First-principles data

Calculations on Mg on Si's site next to vanadium (V, which isn't a vacancy) on Si's site in 4H-SiC (P63mc) (4H polytype, charge +1, Cs symmetry, local vibrational mode: the 3rd highest of 4, mostly of atoms other than the defect's Mg, in a phonon gap) with RPBE at r²SCAN's lattice (remark: its lab check passed, but had no case like this) yield a harmonic wavenumber of 649 cm-1.
With RPBE//rev-vdW-DF2, we obtain for Ru(Me-amd)(CO) adsorbed on Ru(10-15) precovered with 11.8 O per nm² (1.35 nm² cell, Me-amd: N,N'-dimethylacetamidinate) (remark: the same calculation in rev-vdW-DF2 missed its lab check on clean surfaces; the search may have missed a lower arrangement of the layer) a formation energy (against Ru(s), CH4(g), NH3(g), H2O(g) and H2(g)) of 7.91 eV.
Calculations on a surface W atom (bonded to H, O and 10 W; 1.1 Å below the adsorbate-free surface's top heavy atom) beside the adsorbed product of the step N2H4 → NHNH2* + H* (N2H4 dissociates at a bond to H) on W(110)-(2×1) with 0.5 ML of O in threefold hollow sites (coverage 0.88 × 10¹⁴ cm⁻²) with r²SCAN ΔSCF on r²SCAN+rVV10 geometries (remark: its lab check passed, but had no case like this; the product may have lower forms) yield a core-level W 4f7/2 binding energy (from the Fermi level, calibrated to one measured line) of 31.59 eV, a core-level W 4f7/2 binding-energy shift (relative to the substrate's own line) of 0.19 eV, an initial-state part of the W 4f7/2 shift (relative to the substrate's own line) of 0.31 eV and a final-state (screening) part of the W 4f7/2 shift (relative to the substrate's own line) of -0.12 eV.
With r²SCAN+rVV10, we obtain for the reaction Ba* + F* + CH3OH(g) → Ba(OCH3)* + HF(g) at a top Ba atom (originally bonded to 7 F) on BaF2(111) surface (1.48 nm^2 surface supercell) (remark: not checked against measurements) a reaction energy of the ligand's uptake of 0.91 eV.
Calculations on a Cl atom (bonded to Hf; one of 2 alike) of intact adsorbed HfCl4 on bare zinc-blende ZnS(110) (coverage 0.82 per nm²) with HSE06 ΔSCF on r²SCAN+rVV10 geometries (remark: its lab check passed, but had no case like this) yield a core-level Cl 2p3/2 binding energy (from the vacuum level of the adsorbate-free surface, calibrated to one measured line) of 204.18 eV.
With PBEsol, we obtain for the band of the bend of CH bonded to two C (mixed with the C-C stretch of CH bonded to two C; the 2nd highest in wavenumber of 9 such; one mode per cell) at the reacting site after the step Si-H* + SiPh(OMe)3 → Si-SiPh(OMe)2* + MeOH on Si(100)-(2×1)-H phase with all dimers doubly occupied as H–Si–Si–H (supercell cross-section 1.2 nm²) (remark: not checked against measurements; the product may have lower forms; rough, from few k-points) an infrared intensity (per cell, summed over both in-plane directions) of 14 km/mol.
Calculations on wurtzite-type ZnO with lithium substituted on 25% and indium on 25% of the cation sites (zero stress, single Zn24Li12In12O48 SQS, homogeneous polarization switching via the nonpolar h-BN-like phase) with r2SCAN (remark: the same calculation in r2SCAN+rVV10 missed its lab check; real films switch at far lower fields) yield an intrinsic coercive field from the path's steepest slope (forward) of 6.4 MV/cm and an intrinsic coercive field from the path's steepest slope (backward) of 7.1 MV/cm.
Calculations on the reaction N-H* + N-B(NH2)2* → (N)2B(NH2)* + NH3 (condensation; following N-H* + BCl3 → N-BCl2* + HCl and then N-BCl2* + NH3 → N-BCl(NH2)* + HCl and then N-BCl(NH2)* + NH3 → N-B(NH2)2* + HCl; the grafted B is bonded to one NH of the surface) on β-Si3N4(0001) terminated with 6.0 NH2 and 6.0 NH groups per nm² (slab area 1.50 nm² per cell) with HSE06-D3(BJ)//r²SCAN+rVV10 (remark: the saddle covers only part of the step) yield a calculated gap of the thin slab with its surface states (at the transition state) of 3.80 eV.
With r2SCAN, we obtain for Re migration by the vacancy mechanism in NiAl (Pm-3m) (on Al's site, paired with a vacancy of Al, rich limits set by the pure elements or spontaneous vacancies, ignoring other compounds) (remark: this method missed its lab check; an upper bound; diffusion in real samples may be far faster) an activation energy of diffusion with equilibrium vacancies (Ni-rich) of 2.93 eV and an activation energy of diffusion with equilibrium vacancies (Al-rich) of 3.98 eV.
With r2SCAN, we obtain for a Ga atom (bonded to 4 O; 3.42 Å from the defect) at an O vacancy (charge 0; the missing O was bonded to 2 Ga and 1 Zn; nearest metals Ga at 1.6 Å, Ga at 1.7 Å, Zn at 2.7 Å, Ga at 3.4 Å and Zn at 3.5 Å) in amorphous In-Ga-Zn-O (In:Ga:Zn = 2:3:1) (remark: not checked against measurements; a learned potential made the glass; with the core hole its sign may differ) an initial-state Ga 1s binding-energy shift (relative to its element's mean in the defect-free film) of 0.19 eV and an initial-state Ga 1s binding-energy shift (relative to the same atom without the defect) of -0.11 eV.
With RPBE at r²SCAN's lattice, we obtain for Ta on Hf's site next to interstitial H in HfO2 (Pca21) (charge -3, C1 symmetry) a bond length H-Ta (at the defect) of 1.787 Å.
Calculations on the elementary step Rh(CH2CHCH2)3* → Rh(CH2CHCH2)2(CH2CHCH)* + H* on H-covered Rh(111) with 12.7 preadsorbed H atoms per nm² (cell cross-section 1.57 nm^2) with optB88-vdW//rev-vdW-DF2 (remark: the same calculation in rev-vdW-DF2 missed its lab check on clean surfaces' barriers; an adsorbed state may be short-lived) yield an activation barrier from the adsorbed reactant of 0.58 eV.
With HSE06 on r²SCAN geometries, we obtain for InAlP2 (P-4m2) with 3.12% of the P sites occupied by Si (6.8×10²⁰ cm⁻³) (chemically ordered alloy, periodic neutral impurities, r2SCAN lattice of the undoped host, spin-orbit coupling neglected) (remark: not checked against measurements; the valence band edge is ill-defined) a calculated mean energy of the minority-spin impurity band in the gap (above the valence band edge) of 0.60 eV, a calculated bottom of the minority-spin impurity band in the gap (above the valence band edge) of 0.44 eV, a calculated top of the minority-spin impurity band in the gap (above the valence band edge) of 0.80 eV, a filling of the minority-spin impurity band in the gap of 0.0 %, a share on Si of the minority-spin impurity band in the gap of 20 % and a share on Si's neighbors of the minority-spin impurity band in the gap of 28 %.
Calculations on the aqueous conversion of [Sn(NH2OH)2(H2O)2]²⁺ (distorted seesaw, singlet, ligand bound by 2 O on N, protonated at amine N ×2) to [Sn(NH2OH)2(H2O)]²⁺ (trigonal pyramidal, singlet, ligand bound by 2 O on N, protonated at amine N ×2) (balanced by liquid water; ligand, in any protonation state: hydroxylamine) with r²SCAN-D4/SMD//B3LYP-D4 with no outer waters (remark: not checked against measurements) yield a standard Gibbs energy change at 25 °C of 6.7 kJ/mol.
Calculations on an O atom (bonded to 3 Hf at 2.06 to 2.18 Å; 2.5 Å from the defect's centre; 0.8 Å into the amorphous HfO2 from the interface) at N on O's site with added H (charge 0; 0.9 Å into the amorphous In3GaZn2O8 from the interface) in a stack of non-crystalline HfO2 layer over a non-crystalline In3GaZn2O8 underlayer with r²SCAN ΔSCF on HSE06 geometries (remark: atoms' shifts narrowly missed their lab check; one small model of the interface) yield a core-level O 1s binding-energy shift (relative to the mean line inside the amorphous HfO2 without the defect) of 0.07 eV.
With HSE06, we obtain for the Ni_{Si} defect in sinoite (disilicon dinitride oxide) (net magnetization 4 μB (q = 0), 3 μB (q = -1)) (remark: the spin is unsure; such barriers missed their lab check, and real ones can be far lower) a Marcus capture barrier (hole capture at charge -1) of 0.04 eV.
With HSE06, we obtain for the Pd_{Zn} defect in ZnMgSe2 (No. 115) (alloy with an ordered atomic arrangement) a distance from the Pd atom to its nearest neighbour, Se (charge +1) of 2.47 Å, a displacement of the Pd atom from the lattice site (charge +1) of 0.01 Å, a distance from the Pd atom to its nearest neighbour, Se (charge 0) of 2.49 Å, a displacement of the Pd atom from the lattice site (charge 0) of 0.25 Å, a distance from the Pd atom to its nearest neighbour, Se (charge -1) of 2.47 Å and a displacement of the Pd atom from the lattice site (charge -1) of 0.49 Å.
Calculations on Pd lattice diffusion in face-centred cubic Cu with PBEsol (remark: the same calculation in r2SCAN missed its lab check) yield a migration barrier of the pair of substitutional Pd and a vacancy on Cu sites of 0.98 eV.
With LAK ΔSCF on r²SCAN geometries, we obtain for an In atom (with a share of the trapped electrons; neighbours O at 2.09, 2.09, 2.29 and 2.30 Å; nearest metal In at 2.84 Å; 2.01 Å from the defect) at an O vacancy holding one H (charge -1; as H on metal; the missing O was bonded to 2 In and 2 Zn; nearest metals In at 1.6 Å, In at 2.0 Å, Zn at 2.1 Å, Zn at 3.2 Å and Zn at 3.5 Å) in amorphous In-Ga-Zn-O (In:Ga:Zn = 5:1:3) (remark: not checked against measurements; a learned potential made the glass; metals trap two of the electrons, and in HSE06 such forms are almost never as stable as charge +1; without the cell's charged background, about 0.2 eV higher per unit of positive charge) a core-level In 3d binding-energy shift (relative to its element's mean in the defect-free film) of -0.56 eV.
With r²SCAN+rVV10, we obtain for monolayer SnSSe on monolayer ZrS2, S-Sn-Se from the bottom, in the stacking halfway between AbC AcB and AbC BaC (stacking order: bottom → top, anions: uppercase, in-plane lattices: strained to match) (remark: not checked against measurements) an energy relative to AbC AcB stacking of 18.92 meV per unit cell, an interlayer spacing between the facing atomic planes of 3.156 Å and an electrostatic potential step (vacuum above minus below) of 317.5 mV.
With r²SCAN+rVV10, we obtain for Zr adatom on a free-standing GaSe monolayer containing a single top-layer Se vacancy (remark: not checked against measurements; assumes that the spin changes freely; a lower state that displaces an atom of the sheet isn't counted) a barrier to pass through the sheet from its deepest site of 2.79 eV.
Calculations on the Au_{Ge} defect in germanium (Ge) (at the measured lattice, charge +1, atom: Ge with 3 Ge at 2.42 to 2.47 Å and 1 Au at 2.48 Å, 2.5 Å from the defect) with r²SCAN ΔSCF (remark: such values missed their lab check; the ground state's spin is unsure; one k-point can split like atoms by about 0.3 eV; less sure, as charge may have moved towards the hole) yield a core-level Ge 2p binding-energy shift (relative to the perfect crystal) of -0.14 eV and a final-state (screening) part of the Ge 2p shift (relative to the perfect crystal) of -0.26 eV.
Calculations on interstitial oxygen close to the interface of a-SiO2 on 1L MoS2 (0.1 Å into the monolayer MoS2 from interface 1, bonded to 1 S at charge 0, bonded to 1 S at charge -2) with HSE06+D3(BJ) (remark: one site in one model) yield a net spin moment (charge state -2) of 0.00 μB, a length of the O atom's shortest bond, to S (charge state -2) of 1.500 Å and an intrinsic atomic orbital (IAO) charge of the O atom (charge state -2) of -0.89 e.
Calculations on a Ga atom (with a share of the trapped electrons; neighbours O at 1.89, 1.94 and 1.95 Å; nearest metal Ga at 2.60 Å; 2.54 Å from the defect) at interstitial H (charge -1; as a hydroxyl; nearest metals Ga at 2.4 Å, Ga at 2.4 Å, Ga at 2.5 Å, In at 2.6 Å and Ga at 2.8 Å) in amorphous In-Ga-Zn-O (In:Ga:Zn = 1:4:1) with r2SCAN (remark: such values missed their lab check; a learned potential made the glass; metals trap two of the electrons, and in HSE06 such forms are almost never as stable as charge +1; includes a lasting rearrangement of the glass) yield a quadrupole coupling C_Q of ⁷¹Ga of 34.3 MHz and a field-gradient asymmetry η of 0.42.